First-principles data

When an O monovacancy (V_O) in ferroelectric orthorhombic HfO2 (O site type: 4 × Hf at mean 2.18 Å, spin polarization 0 μB at q = 0 and 1 μB at q = -1) is calculated with r²SCAN (remark: such energies were too low in their lab check), the vertical photoionization energy for electron emission from charge state -1 is 1.28 eV and the vertical emission energy for recombination of a valence band hole with the defect in charge state -1 is 3.66 eV.